Formula, Symmetry, Case, Theory, Remark, Result
SnTiO3, -, sheet, HISS, -, EA 2.7 eV
(11-20) CaYS₂ surface, P6₃/mmc, 3.9 Å thick film, DFT-HSE06, -, work function φ 2.7 eV
ScZr₂Rh₄Zn, R-3m, "Au_Zn center, substituted fraction x = 1/4", DFT-HSE06, doubtful: it includes the strain energy of another functional's geometry, substitutional energy 0.3 eV
(100) BaScSi surface, P4/nmm, 7.2 Å thick film, DFT-r2SCAN, -, electronic density of states near the Fermi level (within about 0.2 eV) 1.177 states/eV per atom
T2-Ta₅B₂Si, I4/mcm, "neutral Si_B center, vs. pure elements, 32 atoms/cell", DFT-PBEsol, -, energy of formation 0.5 eV
SrGeN2, I-42d, -, DFT-PBEsol, -, c13 83.48 GPa; c33 113.6 GPa; c44 72.18 GPa; Hill-averaged Poisson ratio 0.290; polycrystalline longitudinal elastic wave velocity v_l 5.941 km/s; polycrystalline transverse sound velocity 3.230 km/s
Cs₄BeP₂, R-3m, "neutral v_Be center, vs. pure elements, 28 atoms/cell", mBEEF, -, energy of formation 1.9 eV
(100) ZrSi2-type HfGe₂ surface, -, 5.7 Å thick film, DFT-PBEsol, doubtful: the cell's symmetry or starting geometry may have kept it from a lower structure, surface formation energy 1.9 J m⁻²
PbCd₅S₂Se₄, Cm, "neutral v_Se center (site 2 of 4), 36-atom supercell", DD-PBE0+SOC, -, calculated largest E_g near the Fermi energy 1.550 eV; calculated E_LUMO − E_HOMO 1.550 eV
Cu2CdSiS2Te2, Fmm2, "(110) surface, 11.5 Å film", DFT-r2SCAN, -, surface formation energy 0.4 J m⁻²
(001) ordered NiGe₀.₅Si₀.₅ surface, P2₁/m, 11.3 Å thick film, DFT-PBEsol, -, work function φ 4.5 eV
VSn2Se6, R-3, -, r2SCAN+D3(BJ), -, cell length a 6.554 Å; c lattice constant 17.55 Å; density ρ 5.816 g/cm³; mean nearest-neighbour (NN) spacing 2.551 Å; average interlayer spacing 5.851 Å
Y₆PbGeC₂, Fm-3m, -, mBEEF, -, atomic volume 23 Å^3/atom
Zr₃TaSi₂, Fmm2, -, PET-MAD-S 1.6 (machine-learned potential), -, G_VRH 83.55 GPa; Young's modulus E in the Hill approximation 207.0 GPa; Hill-averaged Poisson ratio 0.239; polycrystalline longitudinal elastic wave velocity v_l 5.634 km/s; polycrystalline transverse sound velocity 3.300 km/s; elastic Debye temperature θ_D 412.4 K
L11 PtCu, R-3m, "Li_Pt center, substituted fraction x = 1/16", SG4, doubtful: it includes the strain energy of another functional's geometry, substitutional energy 0.1 eV
(001) CsBH₄ surface, F-43m, 10.8 Å thick film, DFT-HSE06, -, calculated lowest direct bandgap 6.644 eV
Zr₅GaSn₂, C2/c, -, DFT-r2SCAN, -, cell length a 12.48 Å; b 11.19 Å; c lattice constant 5.522 Å
Mg8Bi, I4/mmm, "(100) surface, 14.6 Å film", WC, -, electronic density of states near the Fermi level (within about 0.2 eV) 0.395 states/eV per atom
Zr2Cu2P3, P-1, "As substituting for P (next to 4 Cu and 3 Zr), 1 in 12", DFT-HSE06, -, substitutional energy 0.5 eV
Au₃Sn₃Bi, R-3, -, SevenNet-l3i5 (machine-learned potential), doubtful: it relaxed to a cell whose proportions differ from the given one's by over 8%, E_form -0.1 eV per atom
Ti₃MoC₃, Cmcm, "S_C center (site 2 of 2), substituted fraction x = 1/12", DFT-r2SCAN, -, cell length a 8.736 Å; b 8.544 Å; c lattice constant 4.371 Å; average distance from the dopant site to its 6 nearest neighbors 2.308 Å; relative change in volume per atom 3.551 %
Zr3InN, Cmcm, "neutral Zr vacancy (15-fold site), 30-atom cell, from the pure elements", DFT-HSE06, doubtful: it includes the strain energy of another functional's geometry, energy of formation 3.6 eV
IrRh2Ni5, I4/mmm, "neutral Ir vacancy, 32-atom cell", DFT-r2SCAN, -, electronic density of states near the Fermi level (within about 0.4 eV) 1.152 states/eV per atom; DOS spin polarization near E_F -46.13 %; total spin magnetic moment of the cell 25.74 Bohr magnetons; maximum local spin moment 0.997 Bohr magnetons
MgLaRhSi₂, I-4m2, -, MS1, -, electronic density of states near the Fermi level (within about 0.4 eV) 0.461 states/eV per atom
KGaSe₂, C2/c, -, PET-OMat-S+D3(BJ) (machine-learned potential), -, K_0 20 GPa
(100) ordered Sr₀.₅Ca₀.₅Te₂ surface, P4/nbm, 3.4 Å thick film, DFT-r2SCAN, -, ionization energy 4.8 eV
TiMo₃Se₄Te₄, P3m1, "S_Se center (site 2 of 4), substituted fraction x = 1/12", rVV10, -, calculated E_LUMO − E_HOMO 0.000 eV
ordered Sn₀.₅Si₂.₅Ge₂C, P3m1, "neutral v_C center (4-fold site), vs. pure elements, 36 atoms/cell", DFT-PBEsol, doubtful: a reported test of magnetic order or of stability may not show what is said of it, energy of formation -0.2 eV
(001) Au₆Ag₅Cu surface, Immm, 18.2 Å thick film, DFT-r2SCAN, -, surface formation energy 1.0 J m⁻²
La₁₂InSn₃, P4/mmm, "neutral Oᵢ center, 32-atom supercell", MGGAC, -, electronic density of states near the Fermi level (within about 0.4 eV) 1.142 states/eV per atom
Ca2Pt4Ga3Al, P-4m2, "neutral Ca vacancy, 30-atom cell, from the pure elements", DFT-HSE06, doubtful: it includes the strain energy of another functional's geometry, energy of formation 3.2 eV
(001) LaScIn surface, P4/nmm, 7.8 Å thick film, PBEsol+SOC, -, work function φ 2.7 eV